First-principles data

r2SCAN+rVV10 gives the (10-11) facet of Lu2MnO3(CN2) (#187) (remark: may be polar) an E_surf of 1.31 J m-2.
r²SCAN gives K12Ga5Ge7H41(210) surface (#6) an E_surf of 0.13 J m-2.
r²SCAN gives the (001) surface of Ni2RhIn3 (Cmmm) (no spin) an E_surf of 1.28 J m-2.
r²SCAN predicts that CdCr2SeS3(110) surface (#44) (remark: may be polar) has an E_surf of 0.79 J m-2.
r²SCAN predicts that the (11-26) facet of rhodium sesquisulfide (Rh2S3) (#148) has an E_surf of 0.83 J m-2.
r²SCAN gives NdRuSi2(001) surface (#11) an E_surf of 1.46 J m-2.
r²SCAN gives L12 triiron aluminide(111) surface an E_surf of 2.20 J m-2.
r²SCAN predicts that BeB2O4(101) surface (#122) has an E_surf of 0.88 J m-2.
r²SCAN predicts that Hf2VRu3(10-10) surface (#164) has an E_surf of 2.62 J m-2.
r2SCAN+U predicts that LuCuO3(100) surface (#62) has an E_surf of 1.21 J m-2.
r²SCAN predicts that V9Os3Ir2B22(0001) surface (#187) has an E_surf of 3.52 J m-2.
r²SCAN gives the (100) surface of Y2Be2SiO7 (P-421m) an E_surf of 1.43 J m-2.
r²SCAN gives the (001) surface of Ni4PdPt (Pmm2) an E_surf of 1.88 J m-2.
r²SCAN predicts that MgSi(101) surface (#11) has an E_surf of 0.77 J m-2.
r²SCAN predicts that Hf3P4(611) surface (#220) has an E_surf of 1.13 J m-2.
r²SCAN gives GdFe3B2(20-21) surface (#191) (remark: perhaps lowered by a distortion) an E_surf of 2.04 J m-2.